First-principles data

Q: What does SevenNet-l3i5 (machine-learned potential) give for O_i× in rutile-type silicon(IV) oxide (Si-rich limit, 24-atom supercell)?
A: The E_f is 8.14 eV.

Task: estimate the PET-OMat-S+D3(BJ) (machine-learned potential) result for Sb6STe8 (C2/m) (remark: without LO-TO splitting).
Answer: highest-frequency Γ mode without LO–TO splitting 170 1/cm